Simulation summary

PET-OMat-S (machine-learned potential) gives MgSc5Mn3Ni3 in Imm2 (remark: without LO-TO splitting) a highest zone-center phonon frequency of 258 cm⁻¹.

r2SCAN gives Sn3STe2 in C2/m (on the lattice of Ge3STe2) a calculated band gap of 0.00 eV.

PBEsol predicts that L21 Ni2CuSn (at 4 GPa) has a calculated band gap of 0.00 eV.

WC predicts that MnNiGa4 in P4/mmm has a net magnetic moment of 0.39 μB per atom.

r2SCAN gives Zr3Ta5N6 in C2/m (on the lattice of Ta5Nb3N6) a mean distance to the nearest neighbour of 2.148 Å and a mean distance from the Zr site to its 4 nearest neighbours of 2.185 Å.

HSE06+D3(BJ) predicts that C10H6Cl2N2S2 in P-1 has a mean electron effective mass of 0.90 electron masses.

PBEsol gives SrMg2P2O8 in P-3 a mean electron effective mass of 0.49 electron masses.

SevenNet-0 (machine-learned potential) predicts that PdNiCuIn in Pmmm has a volume of 14.6 Å³ per atom.

LDA predicts that Fe3Pt2Ni5 in P4/mmm has a net magnetic moment of 1.11 μB per atom.

r2SCAN gives DyAgCu4 in F-43m (-1% biaxial strain in the (111) plane) a net magnetic moment of 0.82 μB per atom. In the lab, unstrained DyAgCu4 (AuBe5 type, F-43m) shows a saturation moment per atom of 1.47 μB (polycrystal, 4.2 K, extrapolated to infinite field, Faraday magnetization).

rVV10 gives Nb3VS8 in P-6m2 a bulk modulus of 50 GPa.

PBEsol predicts that PbSiO4 in F-43m has a lowest optical phonon at the zone centre (negative if imaginary) of -163.8 cm⁻¹.

PBEsol gives Ru7Ga3 in C2/m a lowest optical phonon at the zone centre (negative if imaginary) of -46.71 cm⁻¹.

rev-vdW-DF2 gives GeI3 in R-3 (+3% biaxial strain in the (10-10) plane, other dimensions held) an energy relative to the unstrained cell of 3.694 meV/atom and a mean in-plane stress, positive in tension of 0.428 GPa.

BLYP predicts that CsIO3 in R3m (-2.4% biaxial strain in the (0001) plane, other dimensions held) (remark: without LO-TO splitting) has a highest zone-center phonon frequency of 638 cm⁻¹.

GAM predicts that Sc2STe2 in R-3m has a density of states within about 0.2 eV of the Fermi level of 0.085 states/eV per atom.

HSE06 predicts that SnC2Si13 in P-42m has a calculated band gap of 0.00 eV.

PBEsol gives Ta2IrNi8 in C2/m a density of states within about 0.4 eV of the Fermi level of 1.018 states/eV per atom, a shear modulus (Hill average) of 95.44 GPa, a Young's modulus (Hill average) of 253.8 GPa, a Poisson's ratio (Hill average) of 0.330, a longitudinal speed of sound in a polycrystal of 5.379 km/s and a transverse speed of sound in a polycrystal of 2.712 km/s.

PBEsol predicts that In3AlNSb3 in P3m1 has a volume of 28.0 Å³ per atom.

PBEsol predicts that Ba2NiAs2 in I4/mmm has a density of states within about 0.2 eV of the Fermi level of 0.889 states/eV per atom, a spin polarisation near the Fermi level of -19.63 % and a largest spin moment on one atom of 0.498 μB.

PBEsol gives Ti3Ga4 in Immm a volume of 15.5 Å³ per atom.

r2SCAN gives CePt2Al3 in P6/mmm a density of states within about 0.2 eV of the Fermi level of 0.896 states/eV per atom.

r2SCAN predicts that MgLa2Zn3Al4 in P-4m2 has a density of states within about 0.2 eV of the Fermi level of 0.288 states/eV per atom, a shear modulus (Hill average) of 49.66 GPa, a Young's modulus (Hill average) of 120.6 GPa, an elastic constant C11 of 127.6 GPa, an elastic constant C12 of 32.66 GPa and an elastic constant C13 of 50.20 GPa.

HSE06 gives Sc2FeVO6 in R3 (remark: doubtful: it includes the strain energy of another functional's geometry) a formation energy of -2.96 eV per atom.